{"compound": "crystalline SiO2 in the α-cristobalite form, (101) face, with 4.9 F atoms/nm²", "system": "ligand transfer F* + HfCl4 → Cl* + HfFCl3, which hands Cl to a top Si atom (originally bonded to 3 O and 1 F), lateral cell area of 1.63 nm²", "method": "rev-vdW-DF2//r2SCAN+rVV10", "remark": "r2SCAN+rVV10 missed its lab check on barriers; a higher saddle may lie on the way", "Ea from the adsorbed state [eV]": 1.00, "ETS relative to the separated reactants [eV]": 0.69, "Ea,rev (from the adsorbed products) [eV]": 0.75, "Ea,overall (largest rise from any state to a later one, incl. desorption) [eV]": 1.00}